DFT results

| crystal | case | theory | remark | result |
|---|---|---|---|---|
| reaction MoHCp(CO)3* → MoH(CO)3* + (Cp)* on Mo(110) precovered with 9.1 NH per nm² | A = 1.75 nm² | rev-vdW-DF2 | this method missed its lab check on clean surfaces' barriers; an adsorbed state may be short-lived; it may split as it lands; the layer has a lower arrangement that the search missed; the barrier may be far too high, as the path may not begin at the reactant's lowest pose; only an estimate, as no saddle converged | activation energy from the adsorbed reactant 3.19 eV |
| reaction (CH3)2NNH2* → N(CH3)2* + NH2* on Ir(111) precovered with 1.9 (Cp) per nm² | A = 1.61 nm² | optB88-vdW//rev-vdW-DF2 | the same calculation in rev-vdW-DF2 missed its lab check on clean surfaces' barriers; the layer has a lower arrangement that the search missed | activation energy from the adsorbed reactant 0.28 eV |
| HCOOH* → HCOO* + H* step on the (0001) facet of Ru precovered with 1.3 DMBD per nm² | 1.59 nm² cell, dmbd: 2,3-dimethylbutadiene | optB88-vdW//rev-vdW-DF2 | the same calculation in rev-vdW-DF2 missed its lab check on clean surfaces' barriers | activation energy from the adsorbed reactant 0.15 eV; reverse reaction barrier with respect to separately adsorbed products 1.30 eV |
| reaction Mo(C6H6)2* → Mo(cyclo[CCHCHCHCHCH])(C6H6)* + H* on Si-terminated tetragonal MoSi2(112) precovered with 1.2 C6H6 per nm² | A = 1.65 nm² | r²SCAN+rVV10//rev-vdW-DF2 | the same calculation in rev-vdW-DF2 missed its lab check on clean surfaces' barriers; an adsorbed state may be short-lived | activation energy from the adsorbed reactant 1.14 eV |
| (CH3)2NNH2* → CH3N(CH2)NH2* + H* on acac-precovered Rh(111) (1.9 acac/nm²) | 1.57 nm² cell, acac: acetylacetonate | optB88-vdW//rev-vdW-DF2 | the same calculation in rev-vdW-DF2 missed its lab check on clean surfaces' barriers; the barrier may be too high, as the path starts above the reactants' lowest state | activation energy from the adsorbed reactant 0.90 eV |
| CHCC* → CHC* + C* on Hf/N-terminated HfN(100) | - | RPBE//rev-vdW-DF2 | the barrier may be too low, as DFT didn't follow the whole path; a much lower path may exist | activation energy from the adsorbed reactant 1.97 eV |